Formula; Space group; System; Theory; IP (G0W0, most stable surface) [eV]; Depth of the G0W0 quasiparticle conduction band edge below the vacuum level [eV]
Zn2TeSe; R3m; (11-20) surface; band alignment in G0W0 (on r²SCAN's bands); 6.13; 4.25